Relaxed structures from a DFT study of pyridine adsorbed on AlN(10-10), with one OH on each top Al and one H on each top N

They can include metastable forms and reference structures, such as a clean host or a free molecule. Learned potentials proposed many of the starting structures, and made any amorphous part.

A slab (Al48C5H29N49O12), relaxed in r2SCAN+rVV10 with the first 66 atoms held:
143
Lattice="10.556 0 0 -4.6852 8.7729 0 0 0 34" pbc="T T F"
H 3.759 1.331 5
H 6.495 2.793 5.001
H -1.322 4.256 5
H 1.415 5.717 5.001
H 4.154 7.18 5
H -3.665 8.642 5.001
O 1.744 0.235 5.521
O 4.482 1.697 5.521
O 7.219 3.159 5.521
O -0.599 4.622 5.521
O 2.139 6.083 5.521
O 4.877 7.546 5.521
H 8.129 1.276 6.295
H 0.311 2.738 6.295
H 3.049 4.2 6.295
H 5.787 5.662 6.295
H -2.032 7.125 6.295
H 0.706 8.587 6.295
Al 1.382 0.71 7.15
N 8.305 0.917 7.241
Al 4.12 2.172 7.15
N 0.487 2.38 7.241
Al 6.857 3.634 7.15
N 3.225 3.842 7.241
Al -0.961 5.096 7.15
N 5.963 5.304 7.241
Al 1.777 6.558 7.15
N -1.856 6.766 7.241
Al 4.515 8.021 7.15
N 0.882 8.228 7.241
Al 6.636 0.75 8.088
N 3.014 0.944 8.072
Al -1.182 2.212 8.088
N 5.751 2.406 8.072
Al 1.556 3.675 8.088
N 8.489 3.868 8.072
Al 4.293 5.137 8.088
N 0.671 5.33 8.072
Al -3.525 6.599 8.088
N 3.409 6.792 8.072
Al -0.787 8.061 8.088
N -4.409 8.254 8.072
N 6.924 0.212 9.869
Al 2.738 1.462 9.861
N -0.894 1.675 9.868
Al 5.475 2.924 9.861
N 1.844 3.137 9.868
Al -2.343 4.386 9.861
N 4.582 4.599 9.869
Al 0.395 5.848 9.861
N -3.237 6.061 9.869
Al 3.133 7.31 9.861
N -0.499 7.523 9.869
Al -4.685 8.772 9.861
Al 5.278 0.001 10.768
N 1.645 0.212 10.762
Al 8.015 1.463 10.768
N 4.383 1.675 10.762
Al 0.197 2.925 10.768
N 7.121 3.137 10.762
Al 2.935 4.387 10.768
N -0.697 4.599 10.762
Al 5.673 5.849 10.768
N 2.041 6.061 10.762
Al -2.145 7.311 10.768
N 4.778 7.523 10.762
Al 1.368 0.731 12.55
N 8.29 0.942 12.558
Al 4.107 2.194 12.553
N 0.473 2.404 12.552
Al 6.842 3.656 12.553
N 3.216 3.869 12.559
Al -0.975 5.118 12.551
N 5.947 5.329 12.561
Al 1.765 6.58 12.552
N -1.867 6.792 12.556
Al 4.5 8.04 12.553
N 0.873 8.255 12.558
N 3.016 0.94 13.448
Al 1.565 3.655 13.449
N -4.409 8.253 13.45
Al 6.647 0.732 13.464
Al -1.171 2.192 13.454
N 5.751 2.407 13.459
N 8.49 3.866 13.45
Al 4.305 5.116 13.472
N 0.672 5.33 13.45
Al -3.513 6.58 13.456
N 3.409 6.791 13.458
Al -0.774 8.04 13.455
Al 10.544 0.02 15.228
Al 2.725 1.481 15.225
N 9.66 1.674 15.238
Al 5.464 2.947 15.242
N 1.837 3.129 15.222
Al -2.354 4.406 15.229
Al 0.388 5.867 15.231
N -3.231 6.064 15.24
Al 3.121 7.327 15.239
N -0.493 7.525 15.243
N 6.924 0.213 15.257
N 4.58 4.601 15.272
N 1.66 0.184 16.075
N 4.391 1.654 16.084
N 7.136 3.114 16.084
N -0.682 4.571 16.075
N 2.056 6.03 16.088
N 4.791 7.5 16.078
Al 8.031 1.443 16.169
Al 0.209 2.898 16.157
Al 2.928 4.343 16.177
Al 5.694 5.833 16.182
Al -2.13 7.288 16.161
Al 0.598 8.757 16.167
H 1.462 0.531 17.02
H 4.19 2.001 17.031
H 6.944 3.461 17.032
H -0.875 4.915 17.022
H 1.858 6.37 17.036
H 4.6 7.851 17.024
O 8.281 0.915 17.806
O 0.41 2.344 17.794
O 3.013 3.69 17.775
O 6.014 5.381 17.821
O -1.891 6.75 17.8
O 0.772 8.189 17.799
H 1.225 2.695 18.186
H 6.813 5.761 18.211
H 9.039 1.313 18.253
H -1.145 7.156 18.259
H 1.46 8.573 18.352
H 3.102 4.329 18.516
H 4.462 6.741 19.446
N 2.691 5.722 19.626
H 0.846 4.844 19.873
C 3.456 6.791 19.855
C 1.442 5.724 20.098
C 3.009 7.897 20.567
H 3.66 8.748 20.713
C 0.912 6.776 20.829
C 1.714 7.885 21.068
H -0.108 6.731 21.189
H 1.333 8.732 21.625

A slab (Al48C5H29N49O12), relaxed in r2SCAN+rVV10 with the first 66 atoms held:
143
Lattice="10.556 0 0 -4.6852 8.7729 0 0 0 34" pbc="T T F"
H 3.759 1.331 5
H 6.495 2.793 5.001
H -1.322 4.256 5
H 1.415 5.717 5.001
H 4.154 7.18 5
H -3.665 8.642 5.001
O 1.744 0.235 5.521
O 4.482 1.697 5.521
O 7.219 3.159 5.521
O -0.599 4.622 5.521
O 2.139 6.083 5.521
O 4.877 7.546 5.521
H 8.129 1.276 6.295
H 0.311 2.738 6.295
H 3.049 4.2 6.295
H 5.787 5.662 6.295
H -2.032 7.125 6.295
H 0.706 8.587 6.295
Al 1.382 0.71 7.15
N 8.305 0.917 7.241
Al 4.12 2.172 7.15
N 0.487 2.38 7.241
Al 6.857 3.634 7.15
N 3.225 3.842 7.241
Al -0.961 5.096 7.15
N 5.963 5.304 7.241
Al 1.777 6.558 7.15
N -1.856 6.766 7.241
Al 4.515 8.021 7.15
N 0.882 8.228 7.241
Al 6.636 0.75 8.088
N 3.014 0.944 8.072
Al -1.182 2.212 8.088
N 5.751 2.406 8.072
Al 1.556 3.675 8.088
N 8.489 3.868 8.072
Al 4.293 5.137 8.088
N 0.671 5.33 8.072
Al -3.525 6.599 8.088
N 3.409 6.792 8.072
Al -0.787 8.061 8.088
N -4.409 8.254 8.072
N 6.924 0.212 9.869
Al 2.738 1.462 9.861
N -0.894 1.675 9.868
Al 5.475 2.924 9.861
N 1.844 3.137 9.868
Al -2.343 4.386 9.861
N 4.582 4.599 9.869
Al 0.395 5.848 9.861
N -3.237 6.061 9.869
Al 3.133 7.31 9.861
N -0.499 7.523 9.869
Al -4.685 8.772 9.861
Al 5.278 0.001 10.768
N 1.645 0.212 10.762
Al 8.015 1.463 10.768
N 4.383 1.675 10.762
Al 0.197 2.925 10.768
N 7.121 3.137 10.762
Al 2.935 4.387 10.768
N -0.697 4.599 10.762
Al 5.673 5.849 10.768
N 2.041 6.061 10.762
Al -2.145 7.311 10.768
N 4.778 7.523 10.762
Al 6.842 3.656 12.549
Al 1.367 0.732 12.553
N 8.291 0.942 12.553
Al 4.104 2.193 12.553
N 0.477 2.408 12.559
N 3.209 3.866 12.563
Al -0.972 5.118 12.552
N 5.949 5.33 12.555
Al 1.763 6.578 12.552
N -1.866 6.793 12.558
Al 4.501 8.043 12.552
N 0.869 8.253 12.557
N 5.752 2.404 13.449
N 8.488 3.868 13.444
Al 6.647 0.73 13.455
N 3.012 0.944 13.457
Al 9.383 2.194 13.451
Al 1.566 3.651 13.475
Al 4.304 5.118 13.457
N 0.674 5.328 13.456
Al -3.515 6.581 13.453
N 3.409 6.792 13.452
Al -0.775 8.043 13.46
N -4.408 8.255 13.453
Al -0.014 0.026 15.233
N 6.923 0.209 15.241
Al 2.726 1.48 15.239
N 9.655 1.675 15.228
Al 5.463 2.947 15.227
Al 8.2 4.405 15.221
N 4.584 4.604 15.241
Al 0.388 5.866 15.235
N 7.317 6.061 15.236
Al 3.12 7.326 15.231
N -0.493 7.526 15.249
N 1.839 3.132 15.279
N 1.659 0.183 16.086
N 4.399 1.649 16.076
N 7.133 3.112 16.072
N -0.692 4.579 16.062
N 2.057 6.03 16.09
N 4.791 7.501 16.078
Al 8.024 1.438 16.156
Al 0.184 2.904 16.187
Al 2.957 4.36 16.189
Al 5.685 5.831 16.161
Al -2.132 7.279 16.152
Al 0.607 8.755 16.169
H 4.204 2.019 17.015
H 6.944 3.451 17.021
H -0.883 4.903 17.017
H 1.857 6.38 17.034
H 4.591 7.846 17.023
H 1.509 0.477 17.058
O 8.225 0.897 17.8
O 0.139 2.455 17.842
O 3.304 3.825 17.801
O 5.919 5.315 17.807
O -1.947 6.694 17.776
O 0.842 8.229 17.809
H 8.948 1.388 18.221
H 4.052 4.256 18.232
H 6.69 5.695 18.249
H -1.268 7.092 18.33
H 1.599 8.623 18.261
H 0.852 2.09 18.396
N 1.743 0.747 19.352
H 3.677 1.438 19.446
H 5.73 8.688 19.363
C 2.998 0.668 19.799
C -3.817 8.595 19.758
C -3.484 7.567 20.626
C -1.259 8.442 20.663
H 6.325 6.839 20.917
H -0.225 8.41 20.983
C -2.176 7.489 21.085
H -1.874 6.691 21.753

A slab (Al48C5H29N49O12), relaxed in r2SCAN+rVV10 with the first 66 atoms held:
143
Lattice="10.556 0 0 -4.6852 8.7729 0 0 0 34" pbc="T T F"
H 3.759 1.331 5
H 6.495 2.793 5.001
H -1.322 4.256 5
H 1.415 5.717 5.001
H 4.154 7.18 5
H -3.665 8.642 5.001
O 1.744 0.235 5.521
O 4.482 1.697 5.521
O 7.219 3.159 5.521
O -0.599 4.622 5.521
O 2.139 6.083 5.521
O 4.877 7.546 5.521
H 8.129 1.276 6.295
H 0.311 2.738 6.295
H 3.049 4.2 6.295
H 5.787 5.662 6.295
H -2.032 7.125 6.295
H 0.706 8.587 6.295
Al 1.382 0.71 7.15
N 8.305 0.917 7.241
Al 4.12 2.172 7.15
N 0.487 2.38 7.241
Al 6.857 3.634 7.15
N 3.225 3.842 7.241
Al -0.961 5.096 7.15
N 5.963 5.304 7.241
Al 1.777 6.558 7.15
N -1.856 6.766 7.241
Al 4.515 8.021 7.15
N 0.882 8.228 7.241
Al 6.636 0.75 8.088
N 3.014 0.944 8.072
Al -1.182 2.212 8.088
N 5.751 2.406 8.072
Al 1.556 3.675 8.088
N 8.489 3.868 8.072
Al 4.293 5.137 8.088
N 0.671 5.33 8.072
Al -3.525 6.599 8.088
N 3.409 6.792 8.072
Al -0.787 8.061 8.088
N -4.409 8.254 8.072
N 6.924 0.212 9.869
Al 2.738 1.462 9.861
N -0.894 1.675 9.868
Al 5.475 2.924 9.861
N 1.844 3.137 9.868
Al -2.343 4.386 9.861
N 4.582 4.599 9.869
Al 0.395 5.848 9.861
N -3.237 6.061 9.869
Al 3.133 7.31 9.861
N -0.499 7.523 9.869
Al -4.685 8.772 9.861
Al 5.278 0.001 10.768
N 1.645 0.212 10.762
Al 8.015 1.463 10.768
N 4.383 1.675 10.762
Al 0.197 2.925 10.768
N 7.121 3.137 10.762
Al 2.935 4.387 10.768
N -0.697 4.599 10.762
Al 5.673 5.849 10.768
N 2.041 6.061 10.762
Al -2.145 7.311 10.768
N 4.778 7.523 10.762
Al 1.37 0.732 12.552
N 8.294 0.944 12.555
Al 4.105 2.192 12.553
N 0.478 2.407 12.558
Al 6.844 3.656 12.551
N 3.211 3.867 12.558
Al -0.973 5.119 12.553
N 5.949 5.329 12.552
Al 1.762 6.58 12.553
N -1.865 6.794 12.559
Al 4.501 8.043 12.551
N 0.868 8.254 12.561
N 5.752 2.405 13.45
N -2.064 3.864 13.449
Al 7.041 6.579 13.449
N 3.41 6.791 13.45
Al 6.648 0.732 13.455
N 3.014 0.942 13.458
Al -1.169 2.192 13.455
Al 1.567 3.656 13.463
Al 4.304 5.117 13.454
N 0.671 5.332 13.459
Al -0.775 8.04 13.472
N -4.408 8.255 13.45
Al -0.007 0.019 15.231
N 6.931 0.217 15.238
Al 2.727 1.479 15.239
N -0.888 1.678 15.243
Al 5.464 2.944 15.228
Al 8.201 4.406 15.226
N 4.58 4.599 15.238
Al 0.383 5.872 15.241
N 7.313 6.054 15.224
Al 3.122 7.332 15.228
N 1.844 3.138 15.255
N -0.501 7.526 15.272
N 1.661 0.183 16.087
N 4.397 1.651 16.081
N 7.136 3.109 16.075
N -0.689 4.579 16.085
N 2.055 6.04 16.082
N 4.794 7.497 16.074
Al 8.032 1.442 16.16
Al 0.204 2.909 16.167
Al 2.949 4.37 16.166
Al 5.685 5.823 16.158
Al -2.152 7.27 16.178
Al 0.616 8.758 16.181
H 1.462 0.525 17.034
H 4.203 2.004 17.025
H 6.937 3.456 17.021
H -0.889 4.925 17.032
H 1.864 6.388 17.029
H 4.601 7.838 17.022
O 8.272 0.903 17.799
O 0.381 2.341 17.799
O 3.19 3.839 17.803
O 5.886 5.271 17.796
O -2.071 6.624 17.779
O 0.951 8.297 17.817
H 6.695 5.631 18.19
H 1.757 8.671 18.197
H 9.02 1.307 18.257
H 1.076 2.724 18.346
H 3.938 4.244 18.26
H -1.957 7.259 18.52
H 4.257 0.772 19.434
N -2.27 8.666 19.642
C 3.264 0.901 19.857
H -4.174 7.933 19.918
C -3.509 8.767 20.128
C 2.91 2.042 20.565
H 3.627 2.841 20.7
C 0.736 1.09 20.855
C 1.623 2.136 21.076
H -0.281 1.127 21.224
H 1.311 3.015 21.628

A slab (Al48C5H29N49O12), relaxed in r2SCAN+rVV10 with the first 66 atoms held:
143
Lattice="10.556 0 0 -4.6852 8.7729 0 0 0 34" pbc="T T F"
H 3.759 1.331 5
H 6.495 2.793 5.001
H -1.322 4.256 5
H 1.415 5.717 5.001
H 4.154 7.18 5
H -3.665 8.642 5.001
O 1.744 0.235 5.521
O 4.482 1.697 5.521
O 7.219 3.159 5.521
O -0.599 4.622 5.521
O 2.139 6.083 5.521
O 4.877 7.546 5.521
H 8.129 1.276 6.295
H 0.311 2.738 6.295
H 3.049 4.2 6.295
H 5.787 5.662 6.295
H -2.032 7.125 6.295
H 0.706 8.587 6.295
Al 1.382 0.71 7.15
N 8.305 0.917 7.241
Al 4.12 2.172 7.15
N 0.487 2.38 7.241
Al 6.857 3.634 7.15
N 3.225 3.842 7.241
Al -0.961 5.096 7.15
N 5.963 5.304 7.241
Al 1.777 6.558 7.15
N -1.856 6.766 7.241
Al 4.515 8.021 7.15
N 0.882 8.228 7.241
Al 6.636 0.75 8.088
N 3.014 0.944 8.072
Al -1.182 2.212 8.088
N 5.751 2.406 8.072
Al 1.556 3.675 8.088
N 8.489 3.868 8.072
Al 4.293 5.137 8.088
N 0.671 5.33 8.072
Al -3.525 6.599 8.088
N 3.409 6.792 8.072
Al -0.787 8.061 8.088
N -4.409 8.254 8.072
N 6.924 0.212 9.869
Al 2.738 1.462 9.861
N -0.894 1.675 9.868
Al 5.475 2.924 9.861
N 1.844 3.137 9.868
Al -2.343 4.386 9.861
N 4.582 4.599 9.869
Al 0.395 5.848 9.861
N -3.237 6.061 9.869
Al 3.133 7.31 9.861
N -0.499 7.523 9.869
Al -4.685 8.772 9.861
Al 5.278 0.001 10.768
N 1.645 0.212 10.762
Al 8.015 1.463 10.768
N 4.383 1.675 10.762
Al 0.197 2.925 10.768
N 7.121 3.137 10.762
Al 2.935 4.387 10.768
N -0.697 4.599 10.762
Al 5.673 5.849 10.768
N 2.041 6.061 10.762
Al -2.145 7.311 10.768
N 4.778 7.523 10.762
Al 6.843 3.657 12.55
Al 1.368 0.733 12.553
N 8.293 0.943 12.553
Al 4.105 2.194 12.553
N 0.478 2.408 12.559
N 3.21 3.867 12.562
Al -0.972 5.118 12.553
N 5.95 5.331 12.555
Al 1.764 6.578 12.552
N -1.865 6.794 12.558
Al 4.502 8.043 12.552
N 0.869 8.253 12.557
N 5.753 2.405 13.449
N 8.489 3.869 13.445
Al 6.648 0.731 13.454
N 3.013 0.945 13.457
Al -1.173 2.195 13.451
Al 1.567 3.652 13.475
Al 4.305 5.119 13.456
N 0.674 5.328 13.457
Al -3.513 6.581 13.454
N 3.41 6.792 13.45
Al -0.774 8.043 13.46
N -4.407 8.255 13.453
Al -0.014 0.028 15.232
N 6.925 0.211 15.238
Al 2.728 1.481 15.238
N 9.656 1.677 15.228
Al 5.464 2.947 15.226
Al -2.353 4.406 15.224
N 4.587 4.606 15.24
Al 0.388 5.866 15.236
N -3.235 6.063 15.239
Al 3.122 7.328 15.23
N 1.842 3.134 15.279
N -0.492 7.526 15.25
N 1.66 0.185 16.083
N 4.401 1.649 16.076
N 7.135 3.112 16.073
N -0.689 4.578 16.069
N 2.058 6.032 16.087
N 4.792 7.501 16.077
Al 8.025 1.438 16.156
Al 0.188 2.901 16.188
Al 2.959 4.365 16.186
Al 5.688 5.832 16.161
Al -2.131 7.284 16.157
Al 0.61 8.755 16.166
H 1.499 0.492 17.049
H 4.207 2.014 17.016
H 6.945 3.451 17.022
H -0.88 4.905 17.023
H 1.86 6.385 17.03
H 4.591 7.848 17.022
O 8.226 0.893 17.797
O 0.166 2.4 17.828
O 3.31 3.845 17.803
O 5.921 5.312 17.806
O -1.948 6.713 17.788
O 0.855 8.223 17.802
H 8.967 1.354 18.22
H 4.061 4.288 18.221
H 6.688 5.694 18.252
H -1.269 7.115 18.339
H 1.611 8.617 18.253
H 0.913 2.146 18.403
N 1.933 0.958 19.404
H 3.794 1.821 19.386
H -4.553 8.742 19.527
C 3.212 0.995 19.783
C -3.521 8.742 19.869
C 3.772 0.049 20.631
C -3.054 7.76 20.728
H 4.82 0.11 20.893
H -3.716 6.976 21.071
C -1.72 7.801 21.114
H -1.316 7.042 21.772
